collinsite (Ca2MgH4P2O10), biaxial ε_∥ = +2%, (001) plane
functional: r2SCAN
calculated band gap E_g: 6.18 eV

trigonal Ga2TeSe [P-3m1], +0.75% strain applied along the [1-100] axis
functional: PBE+D3(BJ)
E(ε) − E(0): 0.297 meV/atom
σ (uniaxial, tension positive): 0.545 GPa